Computed values

DFT (LDA) gives Cu4PtMg (#216) a density of electronic states g(E) within roughly 0.4 eV on either side of the Fermi level of 0.349 states/eV per atom.
DFT-PBEsol predicts that InHfZr4N4 (Cm) has a density of electronic states g(E) within roughly 0.4 eV on either side of the Fermi level of 0.529 states/eV per atom and a ΔH_mix relative to InHf5N4 (C2/m) and InZr5N4 (C2/m) of -4.964 meV atom⁻¹.